Simulation summary

Si(001) 2x1 (rest of the surface covered with Cl), reaction Si3H8(g) → SiH(SiH3)2* + H* (dissociative adsorption) at the two atoms of one dimer (bare Si and bare Si), calculated in a cell of 2.36 square nanometers by r2SCAN+rVV10 → zero-point vibrational energy (ZPVE) correction to the barrier from the adsorbed state -0.04 eV, zero-point energy correction to the transition-state energy relative to the separated reactants 0.00 eV, zero-point correction to the adsorption energy of the unreacted molecule 0.04 eV, zero-point correction to the reaction energy (from the separated reactants to the product) 0.07 eV
5-atom Pd cluster on the bare AlN(10-10) surface, lowest-lying isomer found, unreacted with the support by r2SCAN+rVV10 (remark: this method missed its lab check; a larger cell may hold a lower, longer shape; this method wrongly makes the bulk metal magnetic) → energy per atom relative to the bulk metal 0.87 eV
amorphous In-Zn-O with In:Zn = 1:1, H atom (of a hydroxyl; nearest O at 0.970 and 2.08 Å; its O has Zn at 2.06 Å (which has 4 O), In at 2.30 Å (6 O), In at 2.37 Å (6 O)) at interstitial H (charge -1; as a hydroxyl; nearest metals Zn at 2.7 Å, In at 2.7 Å, In at 2.8 Å, Zn at 2.8 Å and In at 3.0 Å) by r2SCAN meta-GGA (remark: such values missed their lab check, which had only other elements; a learned potential made the glass; it may ionize in a larger cell; metals trap two of the electrons, and in HSE06 such forms are almost never as stable as charge +1; includes a lasting rearrangement of the glass) → electric quadrupole coupling constant C_Q of the ²H nucleus 0.283 MHz, η (EFG) 0.02
SiCl(ads) on TiSi(210) (Si-term., b < c < a) by RPBE//rev-vdW-DF2 (remark: the same calculation in rev-vdW-DF2 missed its lab check) → formation energy relative to SiH<sub>4</sub>(g), HCl(g) and H<sub>2</sub>(g) -0.53 eV
Mo impurity at the Σ5 (310)[001] symmetric tilt grain boundary in face-centered cubic Rh, Γ = 1/0.91 atoms/nm² by DFT (PBEsol) (remark: the same calculation in r2SCAN missed its lab check) → solute binding energy at the most stable site relative to a substitutional site in bulk Rh, negative if bound -0.20 eV
dried amorphous SiO2, with strained, exposed Si and 1.4 free OH per nm², reaction SiCl4 → SiCl3* + Cl* (opening one of the surface's Si-O bonds), 1.45 nm² cell, gas at 10 Pa by transition-state theory on r2SCAN+rVV10 (remark: this method missed its lab check on sticking probabilities; one patch of a glass that a learned potential made; the product can fall back, so it assumes a further step that takes 1 s; the slab has a lower form) → log10 of the site-normalised net rate (s⁻¹) at 150 °C, parallel reactions not considered -2.1, log10 of the site-normalised net rate (s⁻¹) at 250 °C, parallel reactions not considered -1.7, log10 of the site-normalised net rate (s⁻¹) at 350 °C, parallel reactions not considered -2.1, log10 of the site-normalised net rate (s⁻¹) at 450 °C, parallel reactions not considered -3.4
CH<sub>2</sub>CHCH/IrAl(110) with mixed Al/Ir termination by r2SCAN+rVV10//rev-vdW-DF2 (remark: the same calculation in rev-vdW-DF2 missed its lab check) → formation energy with CH<sub>4</sub>(g) and H<sub>2</sub>(g) as reference states 3.05 eV
monoclinic (P21/c) ZrO2 with Mg on 3.12% of the cation sites and compensating vacancies on 1.56% of the O sites, clamped to the polar phase's (001) plane at -2% biaxial strain, in its own lowest orientation, one quasi-random Zr31MgO63 cell by DFT (PBEsol) (remark: not checked against measurements) → ⟨ε^S⟩, static relative permittivity 19.1, ε<sub>⊥</sub> at constant strain (long axis ∥ film normal, twofold axis in the film plane) 16.4, mean electronic dielectric constant 5.25, minimum principal static dielectric constant (clamped, constant strain) 16.2, intermediate principal low-frequency dielectric constant at constant strain, ionic plus electronic 20.2, maximum principal value of the clamped static dielectric tensor (constant strain) 20.9
Cl-adsorbed Ru(0001) (θ = 5.3 Cl/nm², initially adsorbate-free surface), removal of one surface atom as RuCl3(g), simulation cell with a 0.76 nm² cross-section parallel to the surface by RPBE//r2SCAN+rVV10 (remark: not checked against measurements; an upper bound) → removal energy of the most easily removed site found, with surface species providing any ligands 7.08 eV
tetragonal ScAu<sub>4</sub> (space group I4/m, tetragonal), r²SCAN geometry by r2SCAN + Boltzmann transport with a constant relaxation time (remark: this method missed its lab check on Hall coefficients for a constant mean free path; a component's sign depends on the scattering that is assumed) → ordinary R<sub>H</sub> (B ∥ a, B → 0, 295 K) 2.09 ×10⁻¹⁰ m³/C, low-field ordinary R<sub>H</sub> (295 K, H ∥ c) -0.959 ×10⁻¹⁰ m³/C, direction-averaged ordinary low-field Hall coefficient R<sub>H</sub> at 295 K (negative for electrons) 1.07 ×10⁻¹⁰ m³/C
gaseous Co(CO)2(NO)(NCMe)⁻, doublet, anion of: (acetonitrile)dicarbonyl(nitrosyl)cobalt by ωB97X-D3(BJ) (remark: the ion is at best metastable) → zero-point vibrational energy (ZPVE) 1.862 eV
a-Al<sub>2</sub>O<sub>3</sub> with OH coverage of 7.2 nm⁻², surface O atom (bonded to H and 2 Al; donating an H bond to O; 2.5 Å below the adsorbate-free surface's top heavy atom) beside intact adsorbed BCl3, θ = 0.90 nm⁻² by r2SCAN ΔSCF on r2SCAN+rVV10 geometries (remark: its lab check passed, but had no case like this; one small patch, and a learned potential made the glass; the surface is metastable, as it has a lower form; a bond of the surface opens) → binding energy E<sub>b</sub> of the oxygen 1s level with respect to the vacuum level of the surface without adsorbates (calibrated to one measured line) 538.11 eV, O 1s binding energy shift relative to the substrate peak 2.08 eV, O 1s XPS shift due to initial-state effects, measured from the substrate's own peak 1.47 eV, ΔBE_final(O 1s) vs. substrate peak 0.61 eV
Al at the Σ5 (001) twist grain boundary in fcc Ir, substituting for Ir, 1.35 solute atoms per nm² by LAK + Landauer transport (remark: the same calculation in r2SCAN missed its lab check on pure metals' clean boundaries; may not be converged) → solute-induced increase in specific grain boundary resistance 0.050 fΩ m², areal resistance 0.674 fΩ m², average electron reflection coefficient 57.3 %, Landauer conductance per unit area 0.8505 ×10¹⁵ S/m²
SiO2 on the polar faces of 4H-SiC (model 2), mean line of the regular C atoms inside the 4H-SiC in a stack by HSE06 ΔSCF (remark: one small model of the interface) → BE(C 1s) from the valence-band edge E<sub>V</sub> of 4H-SiC after calibration against a single measured line 281.50 eV
cubic Cu (space group Fm-3m, cubic), under [210] uniaxial tensile stress by r2SCAN meta-GGA → σ<sub>true</sub> (tension, ε = 10%) 5.10 GPa
pseudomorphic In<sub>0.5</sub>Ga<sub>0.5</sub>P/GaAs(001), P atom (bonded to 3 Ga at 2.39 to 2.40 Å and 1 In at 2.53 Å; 0.7 Å into the In0.5Ga0.5P from the interface) in a stack by HSE06 hybrid DFT (remark: one small model of the interface; the alloy is an ordered stand-in) → ground-state P partial charge from intrinsic atomic orbitals -0.18 e
monoclinic YAl<sub>3</sub>N<sub>4</sub> (space group Cm, monoclinic), Hf on the Y site (HfY), chemically ordered alloy by r2SCAN meta-GGA → QTAIM charge of the Hf atom with the defect in the +1 charge state 2.29 e
gas-phase dissociative electron attachment e⁻ + Ta(NtBu)F → TaF + NtBu⁻ by r2SCAN-D4//ωB97X-D3(BJ) (remark: not checked against measurements) → thermodynamic energy threshold E<sub>thr</sub> at 0 K 5.81 eV
wurtzite GaN, P-P pair (PN–PN), charge 0, atom: Ga with 2 N at 1.91 to 1.92 Å and 2 P at 2.20 Å, 2.2 Å from the defect by r2SCAN meta-GGA → Ga Bader charge q (ground state) 1.24 e, Ga Bader charge variation ΔQ with respect to the perfect lattice -0.37 e
amorphous Si3N4 with 4.3 NH2 and 4.3 NH per nm², 1,2,4-triazole adsorbed, 1.16 nm² cell by r2SCAN+rVV10 (remark: one patch of a glass that a learned potential made; the slab has a lower form) → change in the cell's dipole moment on adsorption (positive if its positive end points outward) -0.25 e Å, ZPE correction to the adsorption energy 0.04 eV, adsorption entropy ΔS<sub>ads</sub> at 250 °C and 1 bar, harmonic approximation -171 J/(mol K)
a-In–Ga–Zn–O with cation ratio In:Ga:Zn = 3:1:1, Zn atom (neighbours O at 1.98, 1.98 and 2.00 Å; H at 1.82 Å; nearest metal In at 3.11 Å; 1.82 Å from the defect) at an O vacancy holding two H (charge +1; as two H on metals; the missing O was bonded to 1 In and 3 Zn; nearest metals Zn at 2.0 Å, Zn at 2.1 Å, In at 2.2 Å, Zn at 2.8 Å and Zn at 3.3 Å) by HSE06 on r2SCAN geometries (remark: a learned potential made the glass; the structure isn't a minimum in HSE06; this form is never the stable one in HSE06) → s-orbital spin population in the atom's PAW sphere -0.003 electrons, p-electron spin moment of the atom within its PAW sphere 0.020 electrons, local d spin magnetization in the PAW sphere 0.030 electrons
bare RuAl(110), C atom (in C6H15NSi; bonded to H, N and 2 C; one of 2 alike) of reacted SiH3(NiPr2) (split into C6H15NSi (on Al and Ru) and 2 × H (on Ru)), coverage 1.00 per nm² by r2SCAN+rVV10 (remark: other products may be lower) → d_C-H 1.10 angstrom, d_C-N 1.50 angstrom, length of the shortest carbon–carbon bond 1.52 angstrom, longest C-C bond distance 1.53 angstrom, Δz above the uppermost heavy atom of the adsorbate-free surface 3.1 angstrom
InGaZnO<sub>4</sub> quenched into the amorphous state at 270 K ps⁻¹, O atom (bonded to 1 In, 1 Ga and 1 Zn; 3.30 Å from the defect) at an O vacancy holding two H (charge +2; as one H on metal and a hydroxyl; the missing O was bonded to 1 In, 1 Ga and 2 Zn; nearest metals Ga at 1.8 Å, In at 2.1 Å, Zn at 2.4 Å, Zn at 2.5 Å and In at 3.5 Å) by r2SCAN meta-GGA (remark: such values missed their lab check; a learned potential made the glass) → oxygen-17 quadrupolar coupling C_Q 5.73 MHz, η (EFG) 0.05
Si(001)/SiO<sub>2</sub> interface, model 2, Si dangling bond (backed by three Si, a centre of the Pb family) near the interface, at a depth of 1.3 Å in the Si from interface 2 by HSE06 hybrid DFT (remark: one site in one model) → net magnetic moment (spin only) in charge state 0 1 μ_B, shortest bond length of the Si atom, to Si, charge state 0 2.275 angstrom, IAO charge of the Si atom, charge state 0 -0.11 e, maximum on-site spin moment from Hirshfeld partitioning, on Si, charge state 0 0.57 μ_B
gas-phase ion-pair formation e⁻ + SiH(NHtBu)2 → Si(NHtBu)2⁺ + H⁻ + e⁻ by B2GP-PLYP-D3(BJ)//ωB97X-D3(BJ) (remark: not checked against measurements) → thermodynamic energy threshold E<sub>thr</sub> at 0 K 8.47 eV
e + C<sub>2</sub>HF → F + C<sub>2</sub>H+ + 2e (dissociative ionization, gas phase), parent molecule: fluoroacetylene by ωB97M-V//ωB97X-D3(BJ) → thermodynamic energy threshold E<sub>thr</sub> at 0 K 17.18 eV
gaseous W(vinyl)F5, name: pentafluoro(vinyl)tungsten by ωB97X-D3(BJ) → zero-point vibrational energy (ZPVE) 1.477 eV
first intermediate in the aqueous cleavage of the Si-N bond of SiF3-NHSiH3 (a cluster model of silicon nitride) by H3PO4 with H3O⁺, 3 further explicit waters, etchant at 1 mol/L, its parts already together, associative path; at this point: adduct by ωB97M-V/SMD//B3LYP-D4 → Si–N(leaving group) Wiberg bond index 0.81, net atomic charge of the silicon centre from intrinsic atomic orbitals 1.97 e, q<sub>IAO</sub>(leaving N) -1.20 e, Wiberg bond order of the new Si–O bond 0.44
O_i defect in amorphous In-Ga oxide, cation ratio In:Ga = 1:1, at a site where it rests at charge 0 as a peroxide ion, with O bonded to Ga at 1.92 Å, Ga at 2.08 Å, In at 2.56 Å, and O bonded to Ga at 2.07 Å, In at 2.12 Å by DD-PBE0 (remark: a learned potential made the glass; not checked against measurements, and a related check on crystals missed; one site in one model) → (0/2-) thermodynamic transition level below the conduction band edge 1.11 eV, (0/2-) thermodynamic transition level above the valence band edge 2.66 eV
single gas-phase pair of neutral Ti and Re atoms, lowest state found, a positive value means Re is the positive end of the dipole by scalar-relativistic r2SCAN → permanent dipole moment (PDM) at R = 0.7 Å -1.41 D, permanent dipole moment (PDM) at R = 0.8 Å -1.85 D, permanent dipole moment (PDM) at R = 0.9 Å -2.10 D, permanent dipole moment (PDM) at R = 1 Å -2.64 D, permanent dipole moment (PDM) at R = 1.1 Å -3.24 D, permanent dipole moment (PDM) at R = 1.2 Å -3.68 D
Al_Ga at the 180° (10-10) domain wall in wurtzite GaN, IDB* zigzag inversion boundary, net charge 0 on the defect, defect density on the wall 1 per 99 Å², wall moving as a whole flat front by r2SCAN+rVV10 (remark: not checked against measurements) → barrier to the wall stepping through the defect in the more favourable direction 3.519 eV, migration barrier for the domain-wall step through the defect, harder direction 3.541 eV, overall activation energy for the domain wall to cross the defect, easier direction 3.519 eV, overall energy barrier for the domain wall to pass the defect, harder direction 3.541 eV, barrier to domain-wall motion in the defect-free reference, same wall area 3.439 eV
reaction Ru(C<sub>2</sub>H<sub>4</sub>)(CO)<sub>4</sub>(g) + e⁻ → Ru(CO)<sub>4</sub>⁻(g) + C<sub>2</sub>H<sub>4</sub>⁺(g) + e⁻ by r2SCAN-D4//ωB97X-D3(BJ) (remark: not checked against measurements) → thermodynamic energy threshold E<sub>thr</sub> at 0 K 9.30 eV